Computed values

Compound	Symmetry	System	Method	Result	experimental value
cinnabar CdTe	P3121	on the lattice of HgTe	DFT-PBEsol	shear modulus (Hill average) 17.41 GPa; Young's modulus (Hill average) 44.78 GPa; elastic constant C11 51.78 GPa; elastic constant C12 17.04 GPa; elastic constant C13 29.53 GPa; elastic constant C33 66.76 GPa	unstrained CdTe (F-43m): shear modulus 14.2 GPa, Young's modulus 36.5 GPa (polycrystal, 298 K, hot-pressed Irtran)
ordered Ta1.5Nb0.5O5	Pmm2	-	PET-OMAD-S (machine-learned potential)	volume 12.4 Å³ per atom	-
MgZnSn2O6 (magnesium zinc tin oxide)	R3	(0001) in-plane biaxial strain of +1.5%	DFT-PBEsol	electron effective mass 0.23 electron masses	-
B2NP	R3m	-	DFT (LDA)	volume 8.5 Å³ per atom	-
Zr2FePd3	R-3m	-	PET-OMat-S (machine-learned potential)	bulk modulus 147 GPa	-
AsBiO4	Cmcm	-	DFT-PBE	transverse speed of sound in a polycrystal 2.117 km/s; elastic Debye temperature 276.9 K	-
Cs2AgSbCl6 double perovskite	Fm-3m	+2% biaxial strain in the (110) plane	DFT-PBEsol	density 3.911 g/cm³; mean distance to the nearest neighbour 2.848 Å; shortest distance from Cs to its first shell of neighbours 3.661 Å; longest distance from Cs to its first shell of neighbours 3.810 Å; strain normal to the (110) plane -2.010 %	-
fluorite-type PtAl2	Fm-3m	-	rSCAN	density of states within about 0.2 eV of the Fermi level 0.372 states/eV per atom; mean Fermi velocity 10.48 10⁵ m/s	-